| crystal | symmetry | system | theory | remark | result |
|---|---|---|---|---|---|
| CuIn₂S₄ | I4₁/amd, no. 141 | Mn-for-In substitution, 1 in 8 | LDA | doubtful | DOS within ~0.4 eV of EF 0.431 states/eV per atom; near-EF spin polarization 7.71 % |
| Si4GeC3 | P3m1 | - | GFN1-xTB (tight binding) | - | DOS within ~0.4 eV of EF 0.241 states/eV per atom |
| NbS₂Se₂W | P3m1, no. 156 | neutral S antisite on the Se site (next to 3 W), 24-atom cell | LDA | doubtful | DOS within ~0.4 eV of EF 0.382 states/eV per atom |
| stage-1 C₆Li | - | neutral Li vacancy defect, 42-atom cell | GFN1-xTB (tight binding) | - | DOS within ~0.4 eV of EF 0.182 states/eV per atom |